Simulation summary

We ran DFT (r2SCAN) on the bromine interstitial in In2BiTe3 (Immm) (remark: sensitive to the k-mesh) and found that its Br binding energy (one added atom) is -0.65 eV.
When the bromine interstitial in Al4Hf2C5 (R-3m) is calculated with DFT (r2SCAN) (remark: with one C atom pushed out of its site, with the framework broken), the Br binding energy (one added atom) is -4.96 eV.